Computed values

Zr$_4$HfSiN$_2$ (P$\bar{6}$m2, no. 187), +2.4% (0001) biaxial strain | r2SCAN+SOC | atomic volume 17.2 Å^3/atom